Ge2Ni3Sc in P6/mmm
functional: r²SCAN
mean Bader charge on scandium atoms: 1.64 e
mean Bader charge on nickel atoms: -0.39 e
mean Bader charge on germanium atoms: -0.24 e

O10PuTa3 in Fddd
functional: r²SCAN
local magnetic moment on Pu: 2.52 μ_B

Mg4ScYZn2 in P-4m2
functional: r²SCAN
d_NN(Mg–Mg): 2.94 Å
nearest-neighbour Mg–Zn distance: 2.94 Å
nearest-neighbour Sc–Mg distance: 2.94 Å
nearest-neighbour Sc–Zn distance: 2.94 Å
nearest-neighbour Y–Mg distance: 3.05 Å

CaHfIrO6 in P-31c
functional: r²SCAN
energy above hull (E_hull): 69 meV per atom
energy of cohesion: 5.92 eV/atom
crystal density: 7.01 g cm⁻³
spin-orbit-corrected formation energy per atom: -2.305 eV/atom